optB88-vdW//rev-vdW-DF2 gives CH3CH(CH2)NCHCNC(CH2)CH3 on Ni-terminated delta-Ni2Si(100) (axes b < a < c) (remark: the same calculation in rev-vdW-DF2 missed its lab check) a formation energy relative to CH4(g), NH3(g) and H2(g) of 7.75 eV.

r2SCAN+rVV10 predicts that a 6-atom Re cluster on monolayer WSe2 (lowest form found, unreacted with the surface) (remark: this method missed its lab check; rests on an intact structure that is metastable against reacting with the surface) has an Eb/n relative to isolated adatoms (positive = attractive) of 3.73 eV, a dissociation energy for loss of one atom as an isolated adatom of 5.65 eV, an E_4 + E_2 − EN (adsorbed clusters, N the total number of atoms) of 6.95 eV and an E_3 + E_3 − EN (adsorbed clusters, N the total number of atoms) of 7.46 eV.

DFT (LDA) gives a 4-layer stack of H-MoTe2 in AbA BcB CbC BcB stacking (anion positions in capital letters, lowest atomic plane first) (remark: not checked against measurements) an average electrostatic potential at the atoms of layer 2 relative to those of layer 1 (layers numbered from the bottom) of -51.4 mV, an average electrostatic potential at the atoms of layer 3 relative to those of layer 2 (layers numbered from the bottom) of -2.6 mV and an average electrostatic potential at the atoms of layer 4 relative to those of layer 3 (layers numbered from the bottom) of -13.3 mV.

HSE06 on r2SCAN geometries predicts that an O atom (neighbours Zn at 1.93 Å (which has 4 O), Zn at 2.05 Å (4 O), In at 2.16 Å (6 O), In at 2.23 Å (6 O); 5.12 Å from the defect) at interstitial H (charge 0; as H on metal; nearest metals Zn at 1.7 Å, Zn at 1.7 Å, In at 2.8 Å, Zn at 3.0 Å and In at 3.0 Å) in amorphous In-Zn-O with In:Zn = 1:5 (remark: a learned potential made the glass; the structure isn't a minimum in HSE06; this form is never the stable one in HSE06) has an oxygen-17 isotropic hyperfine coupling (HFC) of -9.1 MHz, a ¹⁷O HFC tensor principal value of least magnitude of 8.4 MHz, a ¹⁷O hyperfine principal value (intermediate in magnitude) of 8.4 MHz and an oxygen-17 principal hyperfine parameter A of largest magnitude of -44.2 MHz.

ωB97X-D3(BJ) gives the gas-phase ligand exchange Ru(CH3)Cp(CO)2 + SiH2Cl2 → RuCpCl(CO)2 + SiH2ClCH3 a newly formed Ru–Cl bond distance in product 1 of 2.37 Å, a first-product Mayer bond order for the newly created Ru–Cl bond of 0.89, a Hirshfeld partial charge on the Ru atom of the first product of 0.33 e, a Si-C distance (new bond, second product) of 1.86 Å, a Si-C Mayer BO (bond formed, product 2) of 1.13 and a Hirshfeld charge on Si in the second product of 0.35 e.

DD-PBE0 on HSE06 geometries predicts that the (H_i–Au_Si) defect complex in diamond cubic Si (charge -1, spin 1/2, about C1 symmetry, nucleus: Si with 3 Si at 2.32 to 2.35 Å, 1 Au at 2.45 Å and 1 H at 2.62 Å, with the most spin) (remark: the isotropic part lacks core polarization) has a ²⁹Si isotropic hf coupling (Axx + Ayy + Azz)/3 of -91.5 MHz and a b(²⁹Si) (A∥ = a + 2b) of -24.3 MHz.

r2SCAN+rVV10//rev-vdW-DF2 predicts that the reaction Sc(N(CH3)2)2* + H* → Sc(N(CH3)2)* + HN(CH3)2* on Al/Sc-terminated Al3Sc(111) (remark: the same calculation in rev-vdW-DF2 missed its lab check; the saddle is only one stage's, and another may be higher; DFT didn't follow the whole path) has an activation energy relative to the separately adsorbed reactants of 1.37 eV.

scalar-relativistic PBE0 gives an isolated pair of neutral Co and Zn atoms (lowest electronic state found, relative to the separate atoms) (remark: not checked against measurements) an interaction energy at a separation of 2 Å of 0.400 eV and an interaction energy at a separation of 2.2 Å of -0.200 eV.